Computed values

Interstitial Zn at the Sb core of the 30° Shockley partial in AlSb [F-43m] (Burgers vector 1/6⟨112⟩, line along ⟨110⟩, glide plane (111), core structure: glide set, with its core atoms paired along the line, one defect per 17.5 Å of line) was studied in r²SCAN, where its d_NN(Zn) at the dislocation core, q = 0 equals 2.52 Å, its Löwdin atomic charge of Zn at the dislocation core (defect charge state 0) equals 1.08 e, its distance r from the core center, most stable site, charge state 0 equals 1.2 Å and its excess Voronoi volume of its most stable site in the clean dislocation core, for charge state 0 equals 3.1 %.